First-principles data

When an O atom (bonded to 1 In, 1 Ga and 1 Zn at 1.84 to 2.10 Å) in low-density non-crystalline InGaZnO<sub>4</sub> (mass density 5.53 g/cm³) (pristine, quenched model 3) is calculated with LAK on r2SCAN geometries (remark: such values missed their lab check; a learned potential made the glass), the quadrupole coupling C_Q of ¹⁷O is 5.05 MHz.